First-principles data

## C10H12FeN6O2PdS4 (P-1)
r2SCAN+rVV10 results
high-frequency edge of the phonon DOS: 3185 cm^-1
average phonon frequency: 937 cm^-1
Debye characteristic temperature from the first moment of the phonon spectrum: 1798 K
largest gap in the phonon spectrum: 851 cm^-1
ZPVE: 174.3 meV per atom
specific heat at constant volume at 298 K: 0.837 kJ/(kg K)

## MgHg2CdSe4 (I-42m)
r2SCAN+rVV10 results
high-frequency edge of the phonon DOS: 294 cm^-1
frequency of the uppermost LO branch as q → 0: 294 cm^-1
average phonon frequency: 130 cm^-1
Debye characteristic temperature from the first moment of the phonon spectrum: 249 K
largest gap in the phonon spectrum: 87 cm^-1
ZPVE: 24.1 meV per atom

## NaSbO3 (Fd-3m)
r²SCAN results
high-frequency edge of the phonon DOS: 843 cm^-1
average phonon frequency: 352 cm^-1
Debye characteristic temperature from the first moment of the phonon spectrum: 676 K
largest gap in the phonon spectrum: 100 cm^-1
ZPVE: 65.5 meV per atom
specific heat at constant volume at 298 K: 0.498 kJ/(kg K)

## CsFe3(SeO3)2F6 (P-3m1)
r2SCAN+U results
high-frequency edge of the phonon DOS: 840 cm^-1
frequency of the uppermost LO branch as q → 0: 840 cm^-1
average phonon frequency: 314 cm^-1
Debye characteristic temperature from the first moment of the phonon spectrum: 603 K
largest gap in the phonon spectrum: 56 cm^-1
ZPVE: 58.5 meV per atom

## AgV2O6 (P-1, No. 2)
r²SCAN results
high-frequency edge of the phonon DOS: 889 cm^-1
average phonon frequency: 382 cm^-1
Debye characteristic temperature from the first moment of the phonon spectrum: 733 K
largest gap in the phonon spectrum: 9 cm^-1
ZPVE: 71.0 meV per atom
specific heat at constant volume at 298 K: 0.545 kJ/(kg K)

## Dy(HCO2)3 (R3m, No. 160)
r²SCAN results
high-frequency edge of the phonon DOS: 3071 cm^-1
average phonon frequency: 841 cm^-1
Debye characteristic temperature from the first moment of the phonon spectrum: 1613 K
largest gap in the phonon spectrum: 1364 cm^-1
ZPVE: 156.4 meV per atom
specific heat at constant volume at 298 K: 0.582 kJ/(kg K)

## chalcopyrite TlCuS2
r²SCAN results
remark: may be too low, without LO-TO splitting
high-frequency edge of the phonon DOS: 297 cm^-1

## Ag(XeF2)2(PF6) (I4/mcm, No. 140)
r2SCAN+rVV10 results
high-frequency edge of the phonon DOS: 853 cm^-1
frequency of the uppermost LO branch as q → 0: 838 cm^-1
average phonon frequency: 293 cm^-1
Debye characteristic temperature from the first moment of the phonon spectrum: 562 K
largest gap in the phonon spectrum: 156 cm^-1
ZPVE: 54.5 meV per atom

## MgCd2O3 (Cmc2_1, No. 36)
r²SCAN results
high-frequency edge of the phonon DOS: 601 cm^-1
frequency of the uppermost LO branch as q → 0: 601 cm^-1
average phonon frequency: 305 cm^-1
Debye characteristic temperature from the first moment of the phonon spectrum: 585 K
largest gap in the phonon spectrum: 45 cm^-1
ZPVE: 56.7 meV per atom

## SrCo2Ge2 (I4/mmm, No. 139)
r²SCAN results
high-frequency edge of the phonon DOS: 272 cm^-1
average phonon frequency: 171 cm^-1
Debye characteristic temperature from the first moment of the phonon spectrum: 327 K
largest gap in the phonon spectrum: 0 cm^-1
ZPVE: 31.7 meV per atom
specific heat at constant volume at 298 K: 0.334 kJ/(kg K)

## ScAlO3 (P21/m)
r²SCAN results
high-frequency edge of the phonon DOS: 904 cm^-1
frequency of the uppermost LO branch as q → 0: 904 cm^-1
average phonon frequency: 438 cm^-1
Debye characteristic temperature from the first moment of the phonon spectrum: 840 K
largest gap in the phonon spectrum: 0 cm^-1
ZPVE: 81.4 meV per atom

## orthorhombic Nd2TiO5
r²SCAN results
high-frequency edge of the phonon DOS: 868 cm^-1
frequency of the uppermost LO branch as q → 0: 868 cm^-1
average phonon frequency: 336 cm^-1
Debye characteristic temperature from the first moment of the phonon spectrum: 645 K
largest gap in the phonon spectrum: 66 cm^-1
ZPVE: 62.5 meV per atom

## Na3ScF6 (P21/c)
r²SCAN results
high-frequency edge of the phonon DOS: 590 cm^-1
frequency of the uppermost LO branch as q → 0: 590 cm^-1

## Ga2TeS4 (I4/m)
r2SCAN+rVV10 results
high-frequency edge of the phonon DOS: 407 cm^-1
average phonon frequency: 210 cm^-1
Debye characteristic temperature from the first moment of the phonon spectrum: 402 K
largest gap in the phonon spectrum: 39 cm^-1
ZPVE: 39.0 meV per atom
specific heat at constant volume at 298 K: 0.398 kJ/(kg K)

## alpha-BaCu2S2
r²SCAN results
high-frequency edge of the phonon DOS: 300 cm^-1
average phonon frequency: 152 cm^-1
Debye characteristic temperature from the first moment of the phonon spectrum: 291 K
largest gap in the phonon spectrum: 18 cm^-1
ZPVE: 28.2 meV per atom
specific heat at constant volume at 298 K: 0.359 kJ/(kg K)

## AgNb2F12 (P-1, No. 2)
r2SCAN+rVV10 results
high-frequency edge of the phonon DOS: 750 cm^-1
frequency of the uppermost LO branch as q → 0: 750 cm^-1
average phonon frequency: 287 cm^-1
Debye characteristic temperature from the first moment of the phonon spectrum: 550 K
largest gap in the phonon spectrum: 39 cm^-1
ZPVE: 53.4 meV per atom